gas-phase dissociative ionization e⁻ + Sn(NHMe)4 → Sn(NHMe)3 + NHMe⁺ (rearranged) + 2 e⁻ by r²SCAN-D4//ωB97X-D3(BJ) (remark: not checked against measurements) → thermochemical onset at 0 K 8.47 eV
bulk Si (Fd-3m) containing N_Si defects at a site fraction of 0.781% (3.9×10²⁰ cm⁻³), periodic array of neutral dopants, at the undoped r2SCAN lattice, a competing form, site symmetry -43m by r²SCAN (remark: not checked against measurements) → energy referenced to the most stable defect geometry with local symmetry 3m 0.17 eV, mean bond distance between the nitrogen atom and its first neighbours 2.043 Å, N displacement from the substitutional site 0.00 Å
gas-phase reaction HfMe → Hf + Me by a collision-limit estimate on ωB97M(2)//PBE0-D3(BJ) (remark: not checked against measurements; spin-orbit coupling is treated only roughly) → log10 of an upper bound on the high-pressure rate constant in s⁻¹ at 200 °C -14.1, log10 of an upper bound on the high-pressure rate constant in s⁻¹ at 300 °C -9.0, log10 of an upper bound on the high-pressure rate constant in s⁻¹ at 400 °C -5.3
YAG (yttrium aluminium garnet) (space group Ia-3d), sulfur atom occupying an oxygen lattice site by DD-RSH-CAM → minimum S–Al interatomic distance in charge state 0 2.11 Å, S off-site displacement, q = 0 0.23 Å
baddeleyite-type hafnium(IV) oxide, chromium atom occupying a hafnium lattice site, total spin moment of 2 μB in the 0 charge state and 3 μB in the -1 charge state by HSE06 (remark: the host also self-traps holes; such energies were too low in their lab check) → photon energy of vertical emission on hole capture at charge -1, if radiative 0.45 eV, vertical valence-band-to-defect transition energy, initial charge 0 2.75 eV
reaction SiN(CH3)2* → N(CH3)2* + Si* on Si-terminated MnP-type RhSi(011) (axes b < a < c) by optB88-vdW//rev-vdW-DF2 (remark: not checked against measurements) → ΔE_r (each adsorbed species calculated separately) -0.10 eV
non-crystalline LaAlO3, reaction La-O + NH3 → La-NH2 + H-O of one molecule with one La-O bond, at one typical 2.59 Å bond of the attacked LaO7 unit, leaving-group O attached to 1 Al and 3 La, its other bonds at 92°, 99° and 102° to this one by r²SCAN on r²SCAN+rVV10 geometries (remark: not checked against measurements; a learned potential made the glass; other bonds change too; the search is unsure in glasses with a metal) → energy of the pre-reaction complex relative to the gas-phase molecule and the bare glass 0.53 eV
neutral Si atom interacting with a neutral Pd atom in vacuum, Φ = V/V_C, with V_C the bare-nucleus Coulomb repulsion, lowest electronic state found by scalar-relativistic r²SCAN (remark: not checked against measurements) → φ(r = 0.2 Å) 0.248, φ(r = 0.25 Å) 0.190, φ(r = 0.3 Å) 0.150, φ(r = 0.35 Å) 0.122, φ(r = 0.4 Å) 0.0990, φ(r = 0.45 Å) 0.0797
amorphous In-Ga-Zn oxide (In:Ga:Zn = 3:2:1), O atom (neighbours Ga at 1.84 Å (which has 4 O), Zn at 1.96 Å (4 O), In at 2.04 Å (4 O); 2.72 Å from the defect) at an O vacancy (charge +2; the missing O was bonded to 2 In and 1 Zn; nearest metals In at 2.3 Å, In at 2.6 Å, Zn at 2.8 Å, Ga at 2.9 Å and Ga at 3.4 Å) by r²SCAN (remark: such values missed their lab check; a learned potential made the glass) → ¹⁷O quadrupolar coupling constant C_Q 4.27 MHz, asymmetry parameter of the nuclear quadrupole interaction 0.57
elemental silicon (Si), platinum at a substitutional site by HSE06 → max. stable charge state q 1 e, lowest stable defect charge state -1 e
amorphous InGaZnO4 (a-InGaZnO4), O atom (bonded to 1 In, 1 Ga and 2 Zn; 3.94 Å from the defect) at interstitial H (charge -1; as a hydroxyl; nearest metals Zn at 2.6 Å, Ga at 2.7 Å, In at 2.7 Å, Zn at 2.8 Å and Ga at 2.8 Å) by r²SCAN (remark: such values missed their lab check; a learned potential made the glass; metals trap two of the electrons, and in HSE06 such forms are almost never as stable as charge +1; the sign means little, as η is near 1) → ¹⁷O quadrupolar coupling constant C_Q -2.35 MHz, asymmetry parameter of the nuclear quadrupole interaction 0.97
elementary step CCHO* + * → CCO* + H* on Ru(10-11) by harmonic transition-state theory on optB88-vdW//rev-vdW-DF2 (remark: the same calculation in rev-vdW-DF2 missed its lab check on barriers) → lg(k_fwd/s⁻¹) at 200 °C 8.7, lg(k_fwd/s⁻¹) at 300 °C 9.7, lg(k_fwd/s⁻¹) at 400 °C 10.4, log10 of the reverse reaction rate per site in s⁻¹ at unit coverages and 300 °C 4.6